Computed values

When a surface O atom (bonded to 2 Ti, and to Si of the adsorbate; 0.7 Å below the adsorbate-free surface's top heavy atom) beside intact adsorbed Si(nPr)Cl3 on hydroxylated anatase TiO2 (001) facet with 4.7 singly coordinated OH groups per nm² (at a coverage of 0.78/nm²) is calculated with PBEsol ΔSCF on r2SCAN+rVV10 geometries (remark: its lab check passed, but had no case like this; the real surface's full reconstruction is left out), the EB(O 1s) (adsorbate-free surface E_vac = 0, calibrated to one experimental line) is 536.69 eV and the O 1s core-level shift with respect to the substrate line is 1.00 eV. When an O atom (bonded to H and C, and to Zn of the surface; donating an H bond to O) of intact adsorbed MeOH on bare wurtzite ZnO(10-10) (coverage 0.75 per nm²) is calculated with HSE06 ΔSCF on r2SCAN+rVV10 geometries, the EB(O 1s) (adsorbate-free surface E_vac = 0, calibrated to one experimental line) is 538.08 eV and the O 1s core-level shift with respect to the substrate line is 2.71 eV. When a surface O atom (bonded to H and Hf, and to Mo of the adsorbate; 0.1 Å below the adsorbate-free surface's top heavy atom; one of 2 alike) beside intact adsorbed Mo(NMe2)4 on amorphous HfO2 surface with OH at an areal density of 6.7 nm⁻² (at a coverage of 0.84/nm²) is calculated with PBEsol ΔSCF on r2SCAN+rVV10 geometries (remark: its lab check passed, but had no case like this; one small patch, and a learned potential made the glass; a lower magnetic state wasn't used; at best metastable, as a reacted form is lower), the EB(O 1s) (adsorbate-free surface E_vac = 0, calibrated to one experimental line) is 536.03 eV and the O 1s core-level shift with respect to the substrate line is 1.52 eV. We ran r2SCAN ΔSCF on r2SCAN+rVV10 geometries on a surface O atom (bonded to H and 2 Al, and to Al of the adsorbate; donating 2 H bonds to O; level with the adsorbate-free surface's top heavy atom; one of 2 alike) beside the adsorbed product of the step O-AlMe(OiPr)* + O3 → O-Al(OiPr)(OOOMe)* (earlier: AlMe2(OiPr) monomer binds at O-H and loses Me as CH4) on hydroxyl-covered (0001) face of alpha-Al2O3 bearing 15.3 bridged OH groups per square nanometre (at a coverage of 0.73/nm²) (remark: its lab check passed, but had no case like this; the product may have lower forms) and found that its EB(O 1s) (adsorbate-free surface E_vac = 0, calibrated to one experimental line) is 536.06 eV, its O 1s core-level shift with respect to the substrate line is 1.82 eV, its initial-state contribution to the O 1s core-level shift relative to the substrate peak is 1.22 eV and its relaxation contribution to the O 1s chemical shift with respect to the substrate peak is 0.60 eV. We ran HSE06 ΔSCF on r2SCAN+rVV10 geometries on a surface O atom (bonded to 2 Si, and to S of the adsorbate; 2.7 Å below the adsorbate-free surface's top heavy atom) beside adsorbed atomic S on TMS-functionalized α-cristobalite SiO2(101) with 2.4 O-TMS and 2.4 OH per nm² (at a coverage of 0.61/nm²) (remark: its lab check passed, but had no case like this; one of several forms of this termination; at best metastable, as a reacted form is lower) and found that its EB(O 1s) (adsorbate-free surface E_vac = 0, calibrated to one experimental line) is 538.76 eV and its O 1s core-level shift with respect to the substrate line is 1.54 eV.